We ran r²SCAN+D3(BJ) on Sn2Ta2SSe7 in P3m1 (+1.6% biaxial strain in the (0001) plane, other dimensions held) and found that its density of states N(E) averaged over approximately E_F ± 0.4 eV is 0.354 states/eV per atom, its energy relative to the unstrained structure is 6.036 meV/atom and its average in-plane stress (tensile positive) is 2.483 GPa.